Crystal, Space group, System, measured, Method, Remark, Result
MnGe2, P4/mmm, "collinear AFM, moments changing sign from one (001) plane to the next", -, TM, -, computed band gap 0.00 eV
Hf2Ge, I4/mcm, +0.5% uniaxial strain along [001], -, hybrid DFT (HSE06), doubtful, density of electronic states g(E) within roughly 0.2 eV on either side of the Fermi level 0.352 states/eV per atom
ZrS3, Cmcm, at 4.5 GPa, "ZrS3 (ZrSe3 type, P21/m) at ambient pressure: optical gap 2.2 eV (optical absorption)", GFN1-xTB (tight binding), doubtful: it relaxed to a cell whose proportions differ from the given one's by over 8%, computed band gap 0.57 eV
In3AlN2As2, Cm, -, -, DFT-PBEsol, -, atomic volume 19.5 Å³ per atom